We ran GFN1-xTB (tight binding) on ordered Ge0.25Si0.75 in P-4m2, no. 115 and found that its compression modulus is 81 GPa. We ran rigid-ion Morse (force field) on ordered Sn0.25Si0.75O2 in C2, no. 5 and found that its compression modulus is 10 GPa. When SrPbTi2O6 in P4/mmm (on the lattice of SrCaTi2O6) is calculated with SevenNet-0 (machine-learned potential), the compression modulus is 194 GPa. We ran PET-OMat-S+D3(BJ) (machine-learned potential) on ordered WSe1.5Te0.5 in Imm2, no. 44 and found that its compression modulus is 53 GPa. When Ag3SbTe4 in Pm-3m is calculated with DFT (PBEsol), the compression modulus is 69 GPa. When cesium scandium molybdate in P-3m1, no. 164 is calculated with DFT (r2SCAN), the compression modulus is 30 GPa. When TaVO4 in R-3m, no. 166 is calculated with PET-OMat-S+D3(BJ) (machine-learned potential), the compression modulus is 252 GPa. We ran SevenNet-0+D3(BJ) (machine-learned potential) on SnSiN2O in Cc, no. 9 and found that its compression modulus is 67 GPa. We ran DFT (PBE) on AlGaAsSb in R3m, no. 160 and found that its compression modulus is 54 GPa. We ran DFT (PBEsol) on Pb2AlTaO6 in P4/mmm and found that its compression modulus is 191 GPa. When osbornite (titanium nitride) (keeping the GaN lattice) is calculated with WC, the compression modulus is 267 GPa. When unstrained TiN (Fm-3m) is measured, the bulk modulus is 292 GPa. When FeBi2AlO6 in R3, no. 146 is calculated with PET-OMat-S (machine-learned potential), the compression modulus is 115 GPa.